Simulation summary

Task: estimate the PET-OMAD-S (machine-learned potential) result for TaMoPt8 (Cmmm).
Answer: isotropic shear modulus μ (Hill approximation) 87.86 GPa, Young's modulus (Voigt–Reuss–Hill average) 237.3 GPa, isotropic Poisson ratio (VRH) 0.350, polycrystalline longitudinal sound velocity 4.357 km s⁻¹, polycrystalline transverse sound velocity 2.091 km s⁻¹ and elastic-constant Debye temperature TD 282.7 K

Q: What does DFT (PBEsol) give for NaBiHf2O6 (C2/m)?
A: The isotropic shear modulus μ (Hill approximation) is 32.43 GPa, the Young's modulus (Voigt–Reuss–Hill average) is 79.41 GPa, the isotropic Poisson ratio (VRH) is 0.225, the polycrystalline longitudinal sound velocity is 3.635 km s⁻¹ and the polycrystalline transverse sound velocity is 2.167 km s⁻¹.

Q: What does DFT (r2SCAN) give for NaCdI3 (R-3)?
A: The isotropic shear modulus μ (Hill approximation) is 7.16 GPa, the Young's modulus (Voigt–Reuss–Hill average) is 19.12 GPa, the C11 is 30.71 GPa, the C12 is 15.74 GPa and the C13 is 13.54 GPa.

Task: estimate the SevenNet-0 (machine-learned potential) result for Mg4RhPd2Ag (R-3m).
Answer: isotropic shear modulus μ (Hill approximation) 23.25 GPa, Young's modulus (Voigt–Reuss–Hill average) 64.33 GPa, C11 133.0 GPa, C12 75.38 GPa, C13 64.75 GPa and C33 152.2 GPa

Task: estimate the PET-OMat-S (machine-learned potential) result for BaSrRhPb (R3m).
Answer: isotropic shear modulus μ (Hill approximation) 6.46 GPa, Young's modulus (Voigt–Reuss–Hill average) 17.72 GPa, C11 40.61 GPa, C12 37.83 GPa, C13 6.00 GPa and C33 36.93 GPa

Q: What does MACE-MPA-0 (machine-learned potential) give for Ti6MoCu (Pmmm)?
A: The isotropic shear modulus μ (Hill approximation) is 44.76 GPa, the Young's modulus (Voigt–Reuss–Hill average) is 119.4 GPa, the isotropic Poisson ratio (VRH) is 0.334, the polycrystalline longitudinal sound velocity is 5.576 km s⁻¹, the polycrystalline transverse sound velocity is 2.787 km s⁻¹ and the elastic-constant Debye temperature TD is 368.7 K.

Task: estimate the PET-OMat-S+D3(BJ) (machine-learned potential) result for Cd3Mg3S2Te4 (Pm).
Answer: isotropic shear modulus μ (Hill approximation) 12.84 GPa, Young's modulus (Voigt–Reuss–Hill average) 34.98 GPa, isotropic Poisson ratio (VRH) 0.362, polycrystalline longitudinal sound velocity 3.626 km s⁻¹, polycrystalline transverse sound velocity 1.685 km s⁻¹ and elastic-constant Debye temperature TD 181.6 K

Task: estimate the MACE-MPA-0 (machine-learned potential) result for MgZr3As (Pm-3m).
Answer: isotropic shear modulus μ (Hill approximation) 29.84 GPa, Young's modulus (Voigt–Reuss–Hill average) 79.65 GPa, C11 198.8 GPa, C12 20.93 GPa, C44 11.29 GPa and isotropic Poisson ratio (VRH) 0.335

Task: estimate the PET-MAD-S 1.6 (machine-learned potential) result for NaSrRhF6 (P312).
Answer: isotropic shear modulus μ (Hill approximation) 19.96 GPa, Young's modulus (Voigt–Reuss–Hill average) 53.64 GPa, C11 79.94 GPa, C12 48.36 GPa, C13 49.08 GPa and C33 65.81 GPa

Q: What does SevenNet-l3i5 (machine-learned potential) give for LaB6 (Pm-3m)?
A: The isotropic shear modulus μ (Hill approximation) is 84.65 GPa, the Young's modulus (Voigt–Reuss–Hill average) is 219.0 GPa, the C11 is 368.1 GPa, the C12 is 80.93 GPa, the C44 is 58.58 GPa and the isotropic Poisson ratio (VRH) is 0.293.
Experimentally, it has a Young's modulus of 478 GPa (CaB6 type), a C11 of 453 GPa, a C12 of 18.2 GPa (single crystal, 300 K, sound velocity), a C44 of 90.1 GPa (single crystal, 300 K, sound velocity) and a Poisson's ratio of 0.2.

Q: What does PET-MAD-S 1.6 (machine-learned potential) give for HfWZr2C4 (R-3m)?
A: The isotropic shear modulus μ (Hill approximation) is 158.3 GPa, the Young's modulus (Voigt–Reuss–Hill average) is 387.4 GPa, the C11 is 440.9 GPa, the C12 is 129.5 GPa, the C13 is 138.1 GPa and the C33 is 410.6 GPa.

Task: estimate the PET-OMat-S (machine-learned potential) result for Ti2Sn3 (Fdd2).
Answer: isotropic shear modulus μ (Hill approximation) 34.10 GPa, Young's modulus (Voigt–Reuss–Hill average) 88.94 GPa, isotropic Poisson ratio (VRH) 0.304, polycrystalline longitudinal sound velocity 4.198 km s⁻¹, polycrystalline transverse sound velocity 2.228 km s⁻¹ and elastic-constant Debye temperature TD 265.2 K

Q: What does SevenNet-l3i5 (machine-learned potential) give for TiSiP (P4/nmm)?
A: The isotropic shear modulus μ (Hill approximation) is 54.78 GPa, the Young's modulus (Voigt–Reuss–Hill average) is 146.8 GPa, the C11 is 205.9 GPa, the C12 is 153.9 GPa, the C13 is 105.4 GPa and the C33 is 235.2 GPa.

Q: What does PET-OMat-S (machine-learned potential) give for CoPtAuAgSn4 (Cm)?
A: The isotropic shear modulus μ (Hill approximation) is 20.40 GPa, the Young's modulus (Voigt–Reuss–Hill average) is 56.57 GPa, the isotropic Poisson ratio (VRH) is 0.387, the polycrystalline longitudinal sound velocity is 3.304 km s⁻¹, the polycrystalline transverse sound velocity is 1.421 km s⁻¹ and the elastic-constant Debye temperature TD is 172.6 K.

Task: estimate the SevenNet-l3i5 (machine-learned potential) result for ordered Zn0.2Hg0.8Se0.4Te0.6 (I-4m2).
Answer: isotropic shear modulus μ (Hill approximation) 12.70 GPa, Young's modulus (Voigt–Reuss–Hill average) 34.40 GPa, C11 62.25 GPa, C12 21.47 GPa, C13 34.27 GPa and C33 48.30 GPa

Task: estimate the MACE-MPA-0 (machine-learned potential) result for YbMnIn5 (P4/mmm).
Answer: isotropic shear modulus μ (Hill approximation) 24.63 GPa, Young's modulus (Voigt–Reuss–Hill average) 62.57 GPa, C11 74.81 GPa, C12 21.72 GPa, C13 34.42 GPa and C33 79.93 GPa